DFT results

[HISS] Au2SnBi (space group P-6m2), (11-20) surface, 8.9 Å film: DOS within ~0.2 eV of EF = 0.321 states/eV per atom
[HSE06] tetragonal BaFeSi3 (space group I4mm, tetragonal): DOS within ~0.2 eV of EF = 0.502 states/eV per atom
[BEEF-vdW] (001) tetragonal MgFe4Sn6 surface (space group I-42m, tetragonal), 9.5 Å thick: DOS within ~0.2 eV of EF = 0.824 states/eV per atom, largest local spin magnetic moment μ_spin = 2.314 μ_B
[LDA] (100) tetragonal BaAuIn2Ge surface (space group I4mm, tetragonal), 9.3 Å thick: DOS within ~0.2 eV of EF = 0.658 states/eV per atom
[HSE06] (11-20) trigonal CoAg3Cu2 surface (space group P3m1, trigonal), 8.2 Å thick: DOS within ~0.2 eV of EF = 0.300 states/eV per atom, spin polarization near EF = -1.15 %, largest local spin magnetic moment μ_spin = 2.059 μ_B
[PBEsol] (001) orthorhombic MgRhIn2 surface (space group Cmcm, orthorhombic), 12.6 Å thick: DOS within ~0.2 eV of EF = 0.542 states/eV per atom
[LDA] (110) tetragonal Ti4CuGa5 surface (space group P4/m, tetragonal), 17.5 Å thick: DOS within ~0.2 eV of EF = 0.762 states/eV per atom
[HSE06] Nb2RhAu2 (space group Immm), (110) surface, 9.3 Å film: DOS within ~0.2 eV of EF = 0.590 states/eV per atom
[PBEsol] (110) tetragonal Sr3CaZn2 surface (space group P4/mmm, tetragonal), 5.5 Å thick (remark: doubtful): DOS within ~0.2 eV of EF = 0.885 states/eV per atom
[HSE06] InGa4Bi, (11-20) thin film, approx. thickness 7 Å, Ge instead of the outermost Ga: DOS within ~0.2 eV of EF = 0.450 states/eV per atom
[HSE06] orthorhombic BaSr2FeO5 (space group Immm, orthorhombic): DOS within ~0.2 eV of EF = 0.241 states/eV per atom, spin polarization near EF = 100 %, largest local spin magnetic moment μ_spin = 3.675 μ_B
[r2SCAN+D3(BJ)] NbWS4 (space group Cm), sheet, 1 layer: DOS within ~0.2 eV of EF = 0.404 states/eV per atom